| formula | case | theory | remark | 70 eV total electron ionisation (EI) cross-section [Å²] | 100 eV total electron ionisation (EI) cross-section [Å²] | 200 eV total electron ionisation (EI) cross-section [Å²] | 500 eV total electron ionisation (EI) cross-section [Å²] | 1000 eV total electron ionisation (EI) cross-section [Å²] |
|---|---|---|---|---|---|---|---|---|
| gaseous AlMe2(acac) | name: (acetylacetonato)dimethylaluminium | binary-encounter-Bethe (BEB) theory on Hartree-Fock orbitals with an ωB97M-V threshold | not checked against measurements | 21.9 | 21.6 | 17.3 | 10.3 | 6.25 |